Calculated properties

[DD-PBE0 on HSE06 geometries] 4H-silicon carbide, substitutional Ti on the Si site (TiSi), 4H polytype, charge -1, spin 1/2, on the quasi-cubic site of Si, about C1 symmetry, nucleus: Si with 4 C at 1.83 to 1.90 Å, 3.08 Å from the atom with the most spin, mean of 2 alike (remark: not fully relaxed; sensitive to the k-mesh): Voronoi spin population of the atom = 0.009 electrons
[DD-PBE0 on HSE06 geometries] diamond cubic silicon in #227, Se at a substitutional site (SeSi), charge +1, spin 1/2, about Td symmetry, nucleus: Si with 4 Si at 2.35 to 2.36 Å, 3.71 Å from the atom with the most spin, mean of 12 alike: Voronoi spin population of the atom = 0.009 electrons